DFT (r2SCAN) gives a C dangling-bond center (C occupying an outermost-layer Si site, three back bonds to C) near the interface in model 4 of SiO2 on the (0001) and (000-1) faces of 4H-SiC (0.9 Å into the 4H-SiC from interface 1, the Si face, (0001), of 4H-SiC against SiO2, total charge 0, reaction: among the atoms of C• + NH3, a step that breaks Si-N and forms C-N) (remark: one path at one site in one model; a more direct path may be much lower; not checked against measurements) an E_TS − E_IS of 0.66 eV.
HSE06 on r²SCAN geometries predicts that a Zn atom (neighbours O at 1.91, 1.95 and 1.96 Å; nearest metal Zn at 2.84 Å; 2.03 Å from the defect) at an O vacancy (charge +1; the missing O was bonded to 1 In and 3 Zn; nearest metals Zn at 1.9 Å, Zn at 2.0 Å, Zn at 2.1 Å, In at 2.2 Å and Zn at 3.1 Å) in amorphous indium zinc oxide with an atomic In:Zn ratio of 1:3 (remark: a learned potential made the glass; it may ionize in a larger cell; this form is never the stable one in HSE06) has a s-projected atomic spin population (PAW sphere) of 0.016 electrons, an α minus β p-electron population in the atom's PAW sphere of 0.025 electrons and an atomic d spin population ρ_d within the PAW radius of 0.011 electrons.
transition-state theory on optB88-vdW//r²SCAN+rVV10 predicts that MoCl5 adsorbed on a full inhibitor layer of CF3COOH (bound by CF3COOH + NH2* → C2O2F3* + NH3; 3.4 per nm²), less one molecule per cell, on amorphous Si3N4 with 4.3×10¹⁴ cm⁻² NH2 and 4.3×10¹⁴ cm⁻² NH (at a gas pressure of 10 Pa, in a 1.16 nm² simulation cell) (remark: not checked against measurements; one patch of a glass that a learned potential made; the slab has a lower form; with estimated vibrations) has a base-10 logarithm of the equilibrium fractional coverage of the intact adsorbate at 400 °C, without reactions of -5.0.
ωB97M-V//ωB97X-D3(BJ) predicts that H atom loss from gas-phase GaH2⁻ to give GaH⁻ (remark: not checked against measurements) has a reaction energy for dissociation at 0 K of 2.75 eV.
LAK on r²SCAN geometries gives an H atom (neighbours Ga at 1.62 Å (which has 3 O), Ga at 1.67 Å (3 O); nearest O at 2.57 and 2.63 Å) at an O vacancy holding one H (charge +1; as H on metal; the missing O was bonded to 3 Ga; nearest metals Ga at 1.7 Å, Ga at 1.8 Å, Ga at 2.2 Å, Ga at 3.5 Å and Ga at 3.5 Å) in amorphous Ga-Zn oxide (Ga:Zn = 5:1) (remark: such values missed their lab check, which had only other elements; a learned potential made the glass) a C_Q(²H) of 0.110 MHz and a η (EFG) of 0.11.
rev-vdW-DF2 predicts that CNCO* on Ru(10-15) (remark: this method missed its lab check) has a formation energy (gas-phase reference states: CH4, NH3, H2O, H2) of 2.94 eV.
B2GP-PLYP-D3(BJ)//ωB97X-D3(BJ) predicts that the gas-phase ion-pair formation e⁻ + MgCl(SMe) → Mg(SMe)⁺ + Cl⁻ + e⁻ (remark: not checked against measurements) has a thermochemical reaction threshold ΔE(0 K) of 8.22 eV.
HISS predicts that hydrogen interstitial in melt-quenched amorphous InGaZnO4 (270 K/ps) (electron chemical potential at the CBM, ½H2 as the reservoir) (remark: a learned potential made the glass; the activation energy is too high, to judge by measurements) has a sample-to-sample standard deviation of the sum of the lowest formation energy and the long-range migration barrier, charge state +1 of 0.16 eV.
transition-state theory on r²SCAN-D4//PBE0-D3(BJ) predicts that the gas-phase reaction AsH3 + NH3 → AsH2(NH2) + H2 (remark: not checked against measurements; the barrier from the reactants' complex may be much higher) has a common logarithm of the pseudo-unimolecular rate constant in s⁻¹ at 200 °C with the co-reactant at 100 Pa of -22.1, a common logarithm of the pseudo-unimolecular rate constant in s⁻¹ at 300 °C with the co-reactant at 100 Pa of -17.7 and a common logarithm of the pseudo-unimolecular rate constant in s⁻¹ at 400 °C with the co-reactant at 100 Pa of -14.5.
HSE06//r²SCAN+rVV10 gives initially bare MgO(100), after replacing 2.8 O per nm² by 2 F each (1.41 nm² cell) (remark: a rebuilt layer, which a real surface needn't reach) a change in the vacuum level from the unmodified surface, with potentials aligned deep in the slab of 0.98 eV.
B2GP-PLYP-D3(BJ)//ωB97X-D3(BJ) gives F-atom loss on electron ionization of gaseous C2F5 (products: CF3CF⁺ + F + 2 e⁻) (parent molecule: pentafluoroethyl radical) (remark: not checked against measurements) a thermochemical reaction threshold ΔE(0 K) of 15.13 eV.
HSE06 on r²SCAN+rVV10 geometries predicts that WSSe on WSe2 (bilayer, AbA BcB, S-W-Se bottom to top) (stacking notation starts at the bottom, capitals mark anions, common in-plane lattice imposed on the layers) (remark: not checked against measurements) has a computed band gap of 1.35 eV.
r²SCAN+rVV10 predicts that the reaction Ta(NMe2)5 → TaC8H24N4* + C2H6N* (Ta(NMe2)5 = pentakis(dimethylamido)tantalum) on bare Mo(110) surface (1.12 nm² surface unit cell) (remark: not checked against measurements) has a reaction energy before product desorption, relative to the separated reactants, with the surface annealed of -3.62 eV.
LAK on r²SCAN geometries predicts that an In atom (neighbours O at 2.09, 2.10, 2.22, 2.42 and 2.47 Å; nearest metal Zn at 3.14 Å; 2.26 Å from the defect) with the most spin in its sphere at an O vacancy (charge +1; the missing O was bonded to 1 In, 1 Ga and 1 Zn; nearest metals In at 2.3 Å, Zn at 2.3 Å, Ga at 2.6 Å, Zn at 3.2 Å and Ga at 3.6 Å) in non-crystalline In–Ga–Zn oxide with [In]:[Ga]:[Zn] = 1:3:2 (remark: not checked against measurements; a learned potential made the glass; it may ionize in a larger cell; the isotropic part lacks core polarization; this form is never the stable one in HSE06) has an isotropic ¹¹⁵In HFCC of 2190 MHz, a ¹¹⁵In hyperfine coupling tensor principal component (smallest in magnitude) of 2130 MHz, a ¹¹⁵In hyperfine interaction along the principal axis of second-strongest coupling of 2133 MHz and a largest-magnitude principal value of the ¹¹⁵In hyperfine tensor of 2307 MHz.
rev-vdW-DF2 gives the loss of one Br atom from adsorbed AlBr2Cl to the Al/Sc-terminated Al3Sc(111) surface, leaving AlBrCl* and Br* (remark: this method puts whole depositions too far uphill) a Δ_rE for separately adsorbed species of -0.21 eV.
B3LYP-D4/C-PCM gives the third transition state in the aqueous cleavage of the B-N bond of B(OH)2-NHSiH3 (a cluster model of SiBN) by water (3 further explicit waters, in pure water, associative path; at this point: B-N breaks) a B–N(leaving group) distance of 2.120 angstrom and an absolute value of the imaginary frequency of 255 cm⁻¹.
a collision-limit estimate on r²SCAN-D4//PBE0-D3(BJ) gives the gas-phase reaction Hf(NH2)(OMe)3 → Hf(OMe)3 + NH2 (remark: not checked against measurements) a common logarithm of an upper bound on the high-pressure-limit rate constant in s⁻¹ at 200 °C of -25.8, a common logarithm of an upper bound on the high-pressure-limit rate constant in s⁻¹ at 300 °C of -18.0 and a common logarithm of an upper bound on the high-pressure-limit rate constant in s⁻¹ at 400 °C of -12.5.
r²SCAN+rVV10 gives the reaction O-H* + (O)2TaCl3* → (O)3TaCl2* + HCl (later ligand exchange; following O-H* + TaCl5 → O-TaCl4* + HCl and then O-H* + O-TaCl4* → (O)2TaCl3* + HCl; the grafted Ta is bonded to two O of the surface) on amorphous SiO2 with 4.1 OH per nm² (1.45 nm² cell) (remark: one patch of a glass that a learned potential made) a Bader charge of the reacting O atom at the transition state of -1.47 e, a Bader charge of the reacting H atom at the transition state of 0.46 e, a Bader charge of the reacting Ta atom at the transition state of 2.87 e and a Bader charge of the reacting Cl atom at the transition state of -0.47 e.
DD-PBE0 + transition-state theory with r²SCAN prefactors gives H interstitial in amorphous In-Zn-O (In:Zn = 2:1) (mean across sites) (remark: a learned potential made the glass; not checked against measurements; only 9 of 32 sites gave a value; in r2SCAN it would probably ionise first at most sites; a larger cell would probably lower r2SCAN's barrier at most sites) a log10(rate/s⁻¹) at T = 100 °C, hydroxyl formation from H bound to metal, lowest-barrier hop, defect charge -1 of -2.3, a log10(rate/s⁻¹) at T = 250 °C, hydroxyl formation from H bound to metal, lowest-barrier hop, defect charge -1 of 2.2 and a log10(rate/s⁻¹) at T = 400 °C, hydroxyl formation from H bound to metal, lowest-barrier hop, defect charge -1 of 4.8.
ωB97M-V//PBE0-D3(BJ) predicts that the gas-phase reaction Hf(OH)(OMe)3 → Hf(OH)(OMe)2 + OMe (remark: not checked against measurements) has a BDE_298 of 482.7 kJ mol⁻¹, a ΔG_r at 298 K and 1 bar of 434 kJ mol⁻¹, a ΔG_r at 500 K and 1 bar of 397 kJ mol⁻¹ and a ΔG_r at 700 K and 1 bar of 360 kJ mol⁻¹.
hybrid DFT (HSE06) gives the N interstitial in AlSb (using elemental reference phases for the atomic chemical potentials) (remark: a lower state may be missing; not checked against measurements) a ΔH_f (E_F = E_VBM + E_g/2) of 1.66 eV, a favored charge state for the Fermi level at the gap center of -1 e, a formation energy at the VBM for charge state +1 of 1.75 eV, a formation energy at the VBM for charge state 0 of 1.79 eV, a formation energy at the VBM for charge state -1 of 2.54 eV and a formation energy at the VBM for charge state -3 of 4.65 eV.
vdW-DF2 predicts that SiHCl3 adsorbed on the clean RuAl(110) surface (coverage 1.00 per nm², reacted: split into SiCl2 (on Ru), H (on Ru) and Cl (on Al and Ru), 1 Si-H and 1 Si-Cl bonds opened) (remark: the same calculation in r2SCAN+rVV10 missed its lab check; other products may be lower) has a reactive adsorption energy E_ads vs. gas-phase adsorbate (more negative = stronger binding) of -1.95 eV.
binary-encounter-Bethe (BEB) theory on Hartree-Fock orbitals with an ωB97M-V threshold gives gaseous Mg(O2CH) (name: (formato)magnesium) (remark: not checked against measurements) a peak value of the total electron ionisation cross-section Q_ion of 7.06 Å² and an electron kinetic energy at the ionisation cross-section peak (E_peak) of 74 eV.
HSE06 on r²SCAN+rVV10 geometries gives antipolar Pbca Hf0.5Zr0.5O2 co-doped with 6.25% La and 6.25% Y on the cation sublattice and charge-compensated by 3.12% vacancies on the O sublattice (relaxed lattice parameters and positions (zero stress), one Hf14Zr14La2Y2O62 SQS, no configurational averaging) (remark: not checked against measurements) an energy difference from the polar Pca2_1 phase, E − E(Pca2_1) of 4.1 meV per formula unit.
r²SCAN+rVV10 predicts that the reaction C4H9S* + NH3 → BuSH + NH2* at a full inhibitor layer of butanethiol (bound by BuSH → C4H9S* + ½ H2; 6.1 per nm²) on bare Cu(111) surface (1.48 nm² surface unit cell) (remark: this method missed its lab check on layers' densities and losses) has a reaction energy from the separated reactants to the adsorbed products of 1.55 eV, an overall reaction energy, separated reactants to separated products of 2.44 eV and an energy cost of desorbing the volatile by-product of 0.89 eV.
DD-r²SCAN predicts that interstitial W in wurtzite GaN [P63mc] (net spin 1 μB at charge +3 and 2 μB at charge +2, in a metastable form at charge +3) (remark: the carrier changes its orbital on the way; such barriers missed their lab check, and real ones can be far lower) has a classical electron trapping barrier from configuration-coordinate potential energy curves, defect charge +3 before capture of 0.78 eV, a Marcus electron-capture barrier, q = +3 of 0.89 eV and a Marcus barrier for hole capture in charge state +2 of 0.26 eV.
RPBE//rev-vdW-DF2 predicts that the reaction N(CH3)2* → CH3NCH2* + H* on Al-terminated γ-TiAl(110) (remark: not checked against measurements) has a Δ_rE for separately adsorbed species of 0.51 eV.
ωB97M-V//PBE0-D3(BJ) gives the gas-phase reaction MoF5(OEt) → MoF5 + OEt (remark: not checked against measurements; unsure, as CCSD(T) disagrees) a BDE_298 of 244.2 kJ mol⁻¹, a ΔG_r at 298 K and 1 bar of 185 kJ mol⁻¹, a ΔG_r at 500 K and 1 bar of 144 kJ mol⁻¹ and a ΔG_r at 700 K and 1 bar of 104 kJ mol⁻¹.
PBE0-D3(BJ)//ωB97X-D3(BJ) gives the gas-phase dissociative electron attachment e⁻ + SnPhCl3 → SnPhCl2⁻ + Cl (remark: not checked against measurements) a thermochemical reaction threshold ΔE(0 K) of 0.51 eV.
ωB97M-V//ωB97X-D3(BJ) predicts that loss of H⁻ from gaseous Rh(O)H⁻ to give RhO (remark: not checked against measurements; a ground state's spin is unsure) has a reaction energy for dissociation at 0 K of 3.44 eV.
r²SCAN+rVV10 gives a single Cu adatom on bare Si0.5Ge0.5(100), with buckled dimers (p(2×2)) (unreacted on the surface) (remark: this method missed its lab check) a binding energy relative to the free atom (positive = bound) of 3.08 eV.
rev-vdW-DF2//r²SCAN+rVV10 predicts that AlMe2Cl adsorbed on bare monoclinic WO3(001) (molecularly adsorbed at 0.92 per nm²) (remark: not checked against measurements; at best metastable, as a reacted form is lower in r2SCAN+rVV10) has an E(adsorbate/surface) − E(surface) − ½E([AlMe2Cl]2) of -0.90 eV.